First-principles data

## Li8Tc6O25 [P1], element: Li, temperature: 600, vacancies: 2
PET-MAD corrected by r²SCAN, by classical dynamics results
remark: an upper limit
log₁₀ of the lithium self-diffusion coefficient (or its upper limit) from molecular dynamics with a DFT-corrected interatomic potential at 600 K with 2% of Li sites vacant: -6.05 cm²/s
base-10 logarithm of the lithium ion conductivity (or its upper limit) at 600 K with 2% vacancies on the lithium sublattice from molecular dynamics using a DFT-corrected interatomic potential: -1.41 S/cm